{"formula": "Al2 Ge2 S7", "sg": "Pmn2₁, no. 31", "xc": "Meep, on r²SCAN with the gap of HSE06", "WGP extinction ratio at 193 nm [dB]": 42.9, "transmittance of the wire-grid polariser at a wavelength of 193 nm [%]": 18}
{"formula": "Ga1 In4 N5", "sg": "P4₂/mnm, no. 136", "case": "gap: G0W0, wavelength: 193, period: 100, width: 30, height: 150", "xc": "Meep, on r²SCAN+rVV10 with the gap of G0W0 from r²SCAN", "WGP extinction ratio at 193 nm [dB]": 51.3, "transmittance of the wire-grid polariser at a wavelength of 193 nm [%]": 28}
{"formula": "H6 K2 Sn1", "sg": "Fm3̄m, no. 225", "xc": "Meep, on r²SCAN with the gap of HSE06", "WGP extinction ratio at 193 nm [dB]": 36.8, "transmittance of the wire-grid polariser at a wavelength of 193 nm [%]": 22}
{"formula": "Cu2 O12 Ta2 Ti2 Zn1", "sg": "Pnn2, no. 34", "xc": "Meep, on r²SCAN+U with the gap of HSE06", "WGP extinction ratio at 193 nm [dB]": 48.2, "transmittance of the wire-grid polariser at a wavelength of 193 nm [%]": 27}
{"formula": "As2O2S", "sg": "P1", "case": "gap: own, wavelength: 193, period: 100, width: 30, height: 150", "xc": "Meep, on r²SCAN+rVV10", "WGP extinction ratio at 193 nm [dB]": 35.3, "transmittance of the wire-grid polariser at a wavelength of 193 nm [%]": 28}
{"formula": "wurtzite-derived orthorhombic ZnSnN₂", "sg": "Pna2₁, no. 33", "case": "gap: G0W0, wavelength: 193, period: 100, width: 30, height: 150", "xc": "Meep, on r²SCAN with the gap of G0W0 from r²SCAN", "WGP extinction ratio at 193 nm [dB]": 35.5, "transmittance of the wire-grid polariser at a wavelength of 193 nm [%]": 27}
{"formula": "Ag3 Cl2 S2 Y1", "sg": "R3̄m, no. 166", "xc": "Meep, on r²SCAN with the gap of HSE06", "WGP extinction ratio at 193 nm [dB]": 35.1, "transmittance of the wire-grid polariser at a wavelength of 193 nm [%]": 25}
{"formula": "hauerite (MnS₂)", "sg": "Pa3̄, no. 205", "xc": "Meep, on r²SCAN with the gap of HSE06", "WGP extinction ratio at 193 nm [dB]": 38.7, "transmittance of the wire-grid polariser at a wavelength of 193 nm [%]": 20}
{"formula": "CsCaInS3", "sg": "Cmcm", "case": "gap: HSE06, wavelength: 193, period: 100, width: 30, height: 150", "xc": "Meep, on r²SCAN with the gap of HSE06", "WGP extinction ratio at 193 nm [dB]": 36.4, "transmittance of the wire-grid polariser at a wavelength of 193 nm [%]": 25}
{"formula": "zincblende MnSe", "xc": "Meep, on r²SCAN with the gap of HSE06", "WGP extinction ratio at 193 nm [dB]": 30.0, "transmittance of the wire-grid polariser at a wavelength of 193 nm [%]": 31}
{"formula": "RbTaO3", "sg": "R3m", "xc": "Meep, on r²SCAN with the gap of HSE06", "WGP extinction ratio at 193 nm [dB]": 40.8, "transmittance of the wire-grid polariser at a wavelength of 193 nm [%]": 26}
{"formula": "Br4 Ca3 Sn1 Te2", "sg": "R3m, no. 160", "xc": "Meep, on r²SCAN with the gap of HSE06", "WGP extinction ratio at 193 nm [dB]": 15.2, "transmittance of the wire-grid polariser at a wavelength of 193 nm [%]": 33}
{"formula": "Ca1 Se2", "sg": "Pa3̄, no. 205", "case": "gap: HSE06, wavelength: 193, period: 100, width: 30, height: 150", "xc": "an index that was given by hand", "remark": "with an index that was given by hand", "WGP extinction ratio at 193 nm [dB]": 37.1, "transmittance of the wire-grid polariser at a wavelength of 193 nm [%]": 27, "optical constant n of the film at a wavelength of 193 nm": 2.33, "optical constant k of the film at 193 nm": 1.04}
{"formula": "Ba1 Ge1 Li2 S4", "sg": "I4̄2m, no. 121", "xc": "Meep, on r²SCAN with the gap of HSE06", "WGP extinction ratio at 193 nm [dB]": 45.7, "transmittance of the wire-grid polariser at a wavelength of 193 nm [%]": 17}
{"formula": "Fe2 Ge1 S4", "sg": "P4̄2m, no. 111", "xc": "Meep, on r²SCAN with the gap of HSE06", "WGP extinction ratio at 193 nm [dB]": 34.3, "transmittance of the wire-grid polariser at a wavelength of 193 nm [%]": 30}
{"formula": "Br1 Ca1 Sb1 Sr1", "sg": "R3m, no. 160", "xc": "Meep, on r²SCAN with the gap of HSE06", "WGP extinction ratio at 193 nm [dB]": 21.6, "transmittance of the wire-grid polariser at a wavelength of 193 nm [%]": 27}
{"formula": "H1 La2 O2 P1", "sg": "Cm, no. 8", "xc": "Meep, on r²SCAN+D4 with the gap of HSE06", "WGP extinction ratio at 193 nm [dB]": 39.2, "transmittance of the wire-grid polariser at a wavelength of 193 nm [%]": 20}
{"formula": "Ir2 K1 Ni1 S6", "sg": "P3̄1m, no. 162", "xc": "Meep, on r²SCAN", "WGP extinction ratio at 193 nm [dB]": 26.5, "transmittance of the wire-grid polariser at a wavelength of 193 nm [%]": 29}
{"formula": "Ag1 Ca1 I3", "sg": "C2/m, no. 12", "xc": "Meep, on r²SCAN with the gap of HSE06", "WGP extinction ratio at 193 nm [dB]": 39.2, "transmittance of the wire-grid polariser at a wavelength of 193 nm [%]": 29}
{"formula": "O8 Sb3 Ta1", "sg": "P1̄, no. 2", "xc": "Meep, on r²SCAN+rVV10 with the gap of HSE06", "WGP extinction ratio at 193 nm [dB]": 37.0, "transmittance of the wire-grid polariser at a wavelength of 193 nm [%]": 22}
{"formula": "In8 N14 Sn3 Zn3", "sg": "P2₁, no. 4", "xc": "Meep, on r²SCAN+rVV10 with the gap of HSE06", "WGP extinction ratio at 193 nm [dB]": 51.4}
{"formula": "Sc2Te2Se", "sg": "R-3m", "case": "gap: HSE06, wavelength: 193, period: 100, width: 30, height: 150", "xc": "Meep, on r²SCAN+rVV10 with the gap of HSE06", "WGP extinction ratio at 193 nm [dB]": 22.6, "transmittance of the wire-grid polariser at a wavelength of 193 nm [%]": 28}
{"formula": "chalcopyrite LiAlTe₂", "case": "gap: own, wavelength: 193, period: 100, width: 30, height: 150", "xc": "Meep, on r²SCAN+rVV10", "WGP extinction ratio at 193 nm [dB]": 22.4, "transmittance of the wire-grid polariser at a wavelength of 193 nm [%]": 30}
{"formula": "Ni2CrWO8", "sg": "Amm2", "case": "gap: G0W0, wavelength: 193, period: 100, width: 30, height: 150", "xc": "Meep, on r²SCAN with the gap of VASP's G0W0 from r²SCAN", "WGP extinction ratio at 193 nm [dB]": 29.0, "transmittance of the wire-grid polariser at a wavelength of 193 nm [%]": 31}